Computed values

[DD-PBE0 on HSE06 geometries] 4H-SiC (space group P63mc), interstitial Rh, 4H polytype, charge +1, spin 1, about C3v symmetry, nucleus: Si with 4 C at 1.79 to 2.04 Å and 1 Rh at 2.17 Å, 2.17 Å from the atom with the most spin, mean of 3 alike (remark: the ground state is unsure; the isotropic part lacks core polarization): A_iso(²⁹Si) = 1.76 MHz, anisotropic part b of the silicon-29 hyperfine interaction (where A∥ = a + 2b) = 2.30 MHz